Simulation summary

r²SCAN+rVV10 run on I-42d CdSnAs2(100) on F-43m InP(100), fit 2 (remark: not checked against measurements) finished: valence offset (film less substrate) = 0.38 eV, conduction offset (film less substrate) = -0.67 eV
r²SCAN+rVV10 with HSE06 band edges run on Pmc21 AlGaN2(010) [wurtzite (10-10)] on Ia-3 Sc2O3(100) finished: valence offset (film less substrate) = 1.03 eV, conduction offset (film less substrate) = -0.26 eV
r²SCAN+rVV10 with HSE06 band edges run on P-3m1 CaMg2As2(0001) on Pna21 CdP2(100) finished: valence offset (film less substrate) = 0.25 eV, conduction offset (film less substrate) = -0.03 eV
r²SCAN+rVV10 with HSE06 band edges run on tetragonal Bi2O2Se(103) on tetragonal Ga2AsP(100) [zincblende (110)] finished: valence offset (film less substrate) = -0.80 eV